PET-MAD-S 1.6+D3(BJ) (machine-learned potential) gives Ga4Al4TeSe7 (P3m1) (+2% uniaxial strain along [11-20], other dimensions held) (remark: without LO-TO splitting) a highest optical phonon frequency at Γ of 437 cm^-1.

GGA-PBEsol gives orthorhombic ordered AlP$_{0.4}$Sb$_{0.6}$ (#44) a calculated lowest direct bandgap of 0.630 eV.

r2SCAN meta-GGA predicts that Ca4As2BrI (R-3m) has a wavenumber of the lowest-lying optical phonon at the Brillouin zone centre (negative if imaginary) of 42.92 cm^-1, a mean clamped-ion dielectric constant of 5.453, a direction-averaged n(0) of 2.335 and a refractive index difference n$_{e}$ − n$_{o}$ of -0.143.

SG4 predicts that orthorhombic ScCaPO (#51) has an atomic volume of 19.3 Å³/atom.

GGA-PBEsol gives rhombohedral ordered BeHg$_{0.5}$Zn$_{0.5}$S$_{2}$ (#160) a bulk modulus K of 78 GPa.

PET-OMat-S (machine-learned potential) gives Ru2CuAl9 (P-3m1) an elastic modulus C$_{44}$ of 56.00 GPa, a Voigt-Reuss-Hill Poisson ratio ν$_{VRH}$ of 0.306, an isotropic aggregate V$_{P}$ of 6.425 km s⁻¹, a S-wave velocity of the polycrystalline material of 3.399 km s⁻¹ and an elastic-constant Debye temperature T$_{D}$ of 463.4 K.

r2SCAN meta-GGA predicts that cubic SbRh$_{3}$ (#221) (under biaxial strain of +2.4% in the (001) plane) has a calculated bandgap energy of 0.00 eV.

SCAN predicts that tetragonal Mg$_{2}$SrSb$_{2}$ (#139) has a photon energy at which the absorption coefficient reaches 10 μm⁻¹ of 1.873 eV, a R at 589 nm of 45.15 %, a real refractive index (589 nm) of 4.696, a k at 589 nm of 1.343, a real refractive index (193 nm) of 0.747 and a k at 193 nm of 2.104.

TASK gives tetragonal AgLaBa$_{2}$F$_{8}$ (#139) a calculated bandgap energy of 5.57 eV.

r2SCAN meta-GGA predicts that TaTi2SiC4 (P3m1) (-0.8% uniaxial strain along [0001]) has a mean ε$_{trans}$ of 0.245 %.

HISS predicts that AgCuAl2Se4 (I-42m) (remark: without LO-TO splitting) has a highest optical phonon frequency at Γ of 403 cm^-1.

HSEsol predicts that hexagonal Ni$_{6}$Ge$_{2}$Si (#174) (remark: doubtful: it relaxed to a cell whose proportions differ from the given one's by over 8%) has a density of states N(E) averaged over approximately E$_{F}$ ± 0.2 eV of 0.187 states/eV per atom.

GGA-PBEsol gives monoclinic Cu$_{3}$GaSc$_{2}$O$_{6}$ (#12) (remark: doubtful: it relaxed to a cell whose proportions differ from the given one's by over 8%) a mean clamped-ion dielectric constant of 6.103, a lattice thermal conductivity (κ$_{xx}$ + κ$_{yy}$ + κ$_{zz}$)/3 at 300 K of 11.27 W/(m·K), an orientation-averaged phonon thermal conductivity at 300 K for isotopically pure material of 11.35 W/(m·K) and a direction-averaged n(0) of 2.470.

GGA-PBEsol gives hexagonal Cd$_{3}$AgLa$_{2}$ (#187) a density of states N(E) averaged over approximately E$_{F}$ ± 0.2 eV of 0.718 states/eV per atom, a Voigt–Reuss–Hill shear modulus of 27.98 GPa, a Young's modulus (Voigt–Reuss–Hill average) of 72.15 GPa, a Drude ħω_p (rms average over x, y and z) of 3.511 eV, a basal-plane Drude plasma energy ħω_p of 3.086 eV and a c-axis unscreened plasma energy of 4.236 eV.

PBEsol+U predicts that rhombohedral ordered Mg$_{0.4}$Zn$_{0.6}$S$_{0.2}$Te$_{0.8}$ (#160) has an electron band mass of 0.17 m_0.

HSE06 hybrid DFT predicts that Ca₂RhAgGa (Imm2, orthorhombic) has a bulk modulus K of 58 GPa.

GGA-PBEsol gives MgHg3S4 (I-42m) an electron band mass of 0.06 m_0.

PET-OMat-S (machine-learned potential) gives tetragonal PdPt$_{2}$Fe$_{3}$ (#123) an atomic volume of 13.9 Å³/atom.

r2SCAN meta-GGA predicts that cubic RuTaLiGe (#216) has a calculated bandgap energy of 0.90 eV.

HSE06 hybrid DFT gives rhombohedral AuSbF$_{6}$ (#148) a formation energy per atom of -1.89 eV/atom.

HSE06 hybrid DFT predicts that rhombohedral zinc germanium nitride (#166) (under biaxial strain of +1% in the (10$\bar{1}$0) plane) has a calculated lowest direct bandgap of 2.182 eV. Experiment gives unstrained ZnGeN2 (orthorhombic, Pna21) a band gap of 3.3 eV (direct).

r2SCAN meta-GGA predicts that monoclinic Al$_{3}$NiCo$_{2}$ (#12) (under biaxial strain of -3% in the (001) plane) (remark: without LO-TO splitting) has a highest optical phonon frequency at Γ of 450 cm^-1.

r²SCAN+D3(BJ) predicts that trigonal InGaPBi (#156) has a formation energy per atom of -0.17 eV/atom.

r2SCAN meta-GGA predicts that Ga4AlN5 (I-4) has a calculated lowest direct bandgap of 2.677 eV. In the lab, Al0.2Ga0.8N (alloy, P63mc) shows an optical gap of 3.88 eV (film, n-type, on sapphire, from transmission cut-off near 320 nm, nominal composition, optical transmission).